Q: What does PET-OMat-S (machine-learned potential) give for Hg3STe2 in Imm2?
A: The minimum optical phonon frequency ω_min at the Γ point (imaginary modes negative) is 19.44 cm^-1.

Task: estimate the DFT-r2SCAN result for Ge1 Pb4 Sn1 in P-3m1, #164.
Answer: a-axis length 4.675 Å, lattice parameter c 23.65 Å, mass per unit volume 7.567 g cm⁻³, ⟨d_NN⟩ 2.859 Å, shortest Pb–neighbor distance in the first coordination shell 2.753 Å and distance from lead to the furthest atom in its first coordination sphere 2.980 Å

Q: What does PET-OMAD-S (machine-learned potential) give for Cu1 In3 Sc2 in P3m1, #156?
A: The minimum optical phonon frequency ω_min at the Γ point (imaginary modes negative) is 83.53 cm^-1.

Task: estimate the DFT-PBEsol result for C1 Ge1 Si4 in Imm2, #44 (+2.4% strain along the [010] axis, no transverse cell relaxation).
Answer: density of states within about 0.2 eV of the Fermi energy 0.045 states/eV per atom, total energy per atom referenced to zero strain 6.720 meV atom⁻¹ and uniaxial stress σ (positive in tension) 5.394 GPa

Q: What does PET-OMat-S (machine-learned potential) give for BeHgCuSe3 in Imm2?
A: The Voigt–Reuss–Hill shear modulus is 20.35 GPa, the E_VRH is 54.74 GPa, the ν_VRH is 0.345, the polycrystalline longitudinal sound velocity is 3.683 km/s, the transverse elastic wave velocity in the polycrystal is 1.792 km/s and the elastic-constant Debye temperature T_D is 213.1 K.

Q: What does DFT-PBEsol give for Ge1 O2 Se2 Sr2 in C2/m, #12 (in the unit cell of Sr2GeO2S2)?
A: The m_h* (harmonic average over directions) is 0.738 m₀.

Task: estimate the MACE-MPA-0 (machine-learned potential) result for Ag3 Cd2 O6 Sb1 in C2/m, #12.
Answer: formation energy from the elements -0.99 eV atom⁻¹

Task: estimate the DFT-r2SCAN result for Al4 Ir1 Pt3 Ta4 in Amm2, #38 (pressure: 10 GPa).
Answer: cell volume per atom 15.1 Å³/atom